| Crystal | Symmetry | Case | Theory | Remark | Result | experimental value |
|---|---|---|---|---|---|---|
| LiScSiO4 | Pnma | - | r2SCAN | - | shear modulus of elasticity 70 GPa; Young's modulus E 174 GPa | - |
| K3SrCaY3Mn4O16 | Cm | - | r2SCAN | - | net spin moment 0.21 Bohr magnetons per atom | - |
| Ge10Ho3Ir4Na2 | P4/mbm, #127 | face: (0 0 1) | r2SCAN | - | contribution of {001} to the surface area of the equilibrium crystal shape (ECS) 3 % | - |
| ordered Hg0.45Cd0.45Zn0.1Te0.2S0.8 | P2, #3 | - | r2SCAN+rVV10 | - | mean atomic volume 26.2 A^3/atom | - |
| ordered GaSe0.5S0.5 | P321, #150 | - | optB86b-vdW | - | net spin moment 0.00 Bohr magnetons per atom | - |
| Ir2OsW | Cmcm, #63 | - | r2SCAN | - | formation energy per atom -0.32 eV per atom | - |
| (10-10)-oriented N2TaW surface | P-6m2, #187 | - | r2SCAN | - | surface energy γ 1.87 J/m^2 | - |
| Gd2O10Rb5Sc3 | P2/c, #13 | - | r2SCAN+rVV10 | - | K0 100 GPa | - |
| eta-AuSn4 | Ccce, #68 | - | r2SCAN | - | shear modulus of elasticity 16 GPa; Young's modulus E 45 GPa | AuSn4 (orthorhombic, Aea2): Young's modulus 71 GPa |
| AlSc | Pm-3m, #221 | neutral scandium vacancy defect, scandium-rich environment | PBEsol | - | E_form 0.74 eV | - |
| ordered CdSe0.25S0.75 | I4/mmm, #139 | - | DD-RSH-CAM with spin-orbit coupling | - | calculated energy band gap 1.11 eV | - |
| Cu2GaS3 | Cc, #9 | - | r2SCAN | - | net spin moment 0.00 Bohr magnetons per atom | - |
| AuCu4Th | F-43m, #216 | - | r2SCAN | - | mean atomic volume 15.7 A^3/atom | - |
| Ca4N4Zr | I4/m, #87 | - | r2SCANh | - | calculated density 3.26 g/cc; E_hull (compound itself excluded from the hull) 282 meV per atom | - |
| AlBeLiS4Zn | Pc, #7 | - | DD-r2SCANH with spin-orbit coupling | - | lowest direct band-to-band transition energy minus band gap in DD-r2SCANH 0.00 eV | - |
| (001)-oriented Ta3Te2 surface | I4/mmm, #139 | - | RPBE | - | energy of sulfur adsorption with the revised Perdew–Burke–Ernzerhof (RPBE) functional 1.24 eV | - |
| O12Pt2W3 | Cmm2, #35 | - | r2SCAN | - | calculated smallest valence-to-conduction band separation at the same k-point 0.63 eV | - |
| GaLaO6SnSr | P2_1, #4 | - | r2SCAN | - | formation energy per atom -2.71 eV per atom | - |
| Sr10Ca2Ga4Al10O32Te | I-4 | Be on Al's site | derived from HSE06, and from the study of a defect (r2SCAN, against HSE06's band edges, with one trapped carrier's self-interaction removed) | - | depth of the dopant acceptor level from the nearest band edge 1.14 eV | - |
| Mg2Ni2O9Ta2 | P-3c1, #165 | - | r2SCAN+U | - | mean atomic volume 10.7 A^3/atom | - |
| ordered Sr0.5Ca0.5CO3 | Pmc2_1, #26 | - | r2SCAN | - | shear modulus of elasticity 31 GPa; Young's modulus E 81 GPa | - |
| TiTc2Al | Fm-3m | (210) surface | r2SCAN | - | WF 4.06 eV | - |
| ZnAl2SnAs4 | I-4 | - | HSE06 | - | calculated smallest valence-to-conduction band separation at the same k-point 1.50 eV | - |
| Ce15BiO32 | Im-3m | - | r2SCAN | the magnetic order is undecided | net spin moment 0.02 Bohr magnetons per atom | - |
| Bi6CaO20P4 | P-1, #2 | - | r2SCAN | - | shear modulus of elasticity 41 GPa; Young's modulus E 102 GPa | - |
| CsTh2As3 | P63/mmc | - | r2SCAN+rVV10 | - | formation energy per atom -1.32 eV per atom | - |
| ScHf2TaCo4Sb4 | P-42m | - | r2SCAN | - | K0 151 GPa | - |
| Au3BaRb | Cmcm, #63 | - | r2SCAN | - | mean atomic volume 31.1 A^3/atom | - |
| NdIrIn | P-62m | - | r2SCAN | - | mean atomic volume 22.5 A^3/atom | - |
| NiPt5GaAl | P4/mmm | (112) surface | r2SCAN | - | r2SCAN-calculated energy of nondissociative adsorption of H2O -0.62 eV | - |
| Al2Cu2HgTe5 | C222_1, #20 | - | r2SCAN+rVV10 | - | net spin moment 0.00 Bohr magnetons per atom | - |
| Li3Pt(OH)S2 | Immm | - | HSE06 | - | calculated energy band gap 2.30 eV | - |